Calculated properties

formula & case & method & remark & reaction energy of the ligand's uptake [eV] \\
\hline
HfF4(100) & reaction Hf(CO)* + CO(g) → Hf(CO)2* at a top Hf atom (originally bonded to 6 F), 1.52 nm² cell & rev-vdW-DF2//r²SCAN+rVV10 & not checked against measurements & -0.24 \\
bare (111) facet of bixbyite-structured Y₂O₃ & reaction Y* + Hacac(g) → Y(acac)* + H* (on O) at a top Y atom (originally bonded to 5 O), periodic surface cell, 1.94 nm² in area & rev-vdW-DF2//r²SCAN+rVV10 & not checked against measurements; a state may be metastable & -2.82 \\
bare amorphous Al2O3 & reaction Al(Me2amd)2* + H(Me2amd)(g) → Al(Me2amd)3* + H* (on O) (Me2amd = N,N'-dimethylacetamidinate) at a top Al atom (originally bonded to 3 O), 1.11 nm² cell & HSE06-D3(BJ)//r²SCAN+rVV10 & not checked against measurements; a state may be metastable; crowded by its periodic images; one patch of a glass that a learned potential made & -0.64 \\
adsorbate-free m-HfO₂(1̄11) & reaction Hf(OiPr)3* + iPrOH(g) → Hf(OiPr)4* + H* (on O) at a top Hf atom (originally bonded to 6 O), periodic surface cell, 1.31 nm² in area & ωB97M-V//r²SCAN+rVV10 & not checked against measurements; a state may be metastable; crowded by its periodic images; the last uptake includes an O atom's return to its site & -0.86 \\